crystal, functional, "shortest Al-W distance (adsorbate Al, surface W) [angstrom]", "shortest H-W distance (adsorbate H, surface W) [angstrom]", "r_max(Al–H), adsorbate-internal bonds [angstrom]"
AlH3 adsorbed on the W(110) surface, rev-vdW-DF2, 2.67, 1.81, 1.83